Calculated properties

r2SCAN+rVV10 with HSE06 band edges predicts that PtGe<sub>2</sub>(010) on AgInO<sub>2</sub>(01-12) (remark: this method failed a lab check: a barrier's change between two metals on one substrate) has an electron Schottky barrier of -0.02 eV and a hole Schottky barrier of 1.64 eV.
HSE06 with spin–orbit coupling gives the InAs<sub>1−x</sub>P<sub>x</sub> (x = 0.5625)–In<sub>x</sub>Al<sub>1−x</sub>As (x = 0.6875) heterointerface grown on InAs<sub>0.4375</sub>P<sub>0.5625</sub>(001) a conduction band offset of In<sub>0.6875</sub>Al<sub>0.3125</sub>As with respect to InAs<sub>0.4375</sub>P<sub>0.5625</sub> of 0.157 eV, a valence band offset of InAs<sub>0.4375</sub>P<sub>0.5625</sub> with respect to In<sub>0.6875</sub>Al<sub>0.3125</sub>As of -0.081 eV, a calculated band gap E<sub>g</sub> of InAs<sub>0.4375</sub>P<sub>0.5625</sub> of 0.876 eV and a calculated band gap E<sub>g</sub> of In<sub>0.6875</sub>Al<sub>0.3125</sub>As of 0.951 eV.